Simulation summary

When a random atom in amorphous InGaZnO4 (cooled at 3 K/ps) (defect-free) is calculated with r²SCAN ΔSCF (remark: not checked against measurements; a learned potential made the glass), the mean O 1s core-level binding-energy shift over 56 sites (relative to the O mean in the defect-free film) is 0.04 eV, the lowest O 1s core-level shift among 56 sites, relative to the mean O 1s binding energy of the defect-free film is -0.83 eV, the maximum ΔEB(O 1s) over 56 sites, referenced to the mean for O in the defect-free film is 0.97 eV, the site-to-site variation (1σ) in the O 1s core-level shift across 56 sites is 0.43 eV, the O 1s core-level shift (CLS) from the mean O 1s binding energy of the defect-free film, averaged over the 7 sites with 2 Ga and 1 Zn nearest neighbours is 0.28 eV and the O 1s core-level shift (CLS) from the mean O 1s binding energy of the defect-free film, averaged over the 3 sites with 1 Ga and 2 Zn nearest neighbours is -0.31 eV.